Calculated properties

CaLaSi2 in Amm2, No. 38 | HSE06 hybrid DFT | enthalpy of formation: -0.7 eV/atom
ScNbFe4 in F-43m, No. 216 | r2SCAN meta-GGA | enthalpy of formation: -0.1 eV/atom
MgLa2TiO6 in R-3, No. 148 | DFT (PBEsol) | enthalpy of formation: -3.3 eV/atom
LiAgSO4 in I-4 | r2SCAN meta-GGA | enthalpy of formation: -1.5 eV/atom
Cd4S3Se in Pmm2, No. 25 | DFT (PBEsol) | enthalpy of formation: -0.6 eV/atom
CaCu2Sn in R-3m, No. 166 | PET-MAD-S 1.6 (machine-learned potential) | enthalpy of formation: -0.3 eV/atom
KNa2Hg3SbP in R3m, No. 160 | DFT (PBEsol) | enthalpy of formation: -0.1 eV/atom
Sr3Ca3Pt3Ag2Au in C2, No. 5 | DFT (PBEsol) | enthalpy of formation: -0.6 eV/atom